Computed values

Crystal	Symmetry	Functional	me* [mₑ]
Cs4PbNp3O12	Im-3m	r²SCAN	3.60
CsCdHfF7	Cmcm	r²SCAN	0.59
Tl2ReBr6	Fm-3m	r²SCAN+rVV10	1.30
AgH4F5	I41/a	r²SCAN	0.64
LiPbBiF8	I-4	r²SCAN	7.20
Fr2Cd2O3	C2/m	r²SCAN	0.25
CuFe(PO4)2	R3	r²SCAN+U	5.20
RbBiIn2Br6	R3	r²SCAN+rVV10	1.70